DFT results

Q: What does r2SCAN give for hcp Ru Σ7 (0001) twist grain boundary containing Sn (energetically preferred site, 1.33 nm² of boundary area per solute atom)?
A: The shortest Sn-Ru distance from the solute is 2.63 Å, the Bader charge of the Sn solute is 0.58 e and the Voronoi volume of the Sn solute is 15.1 Å³.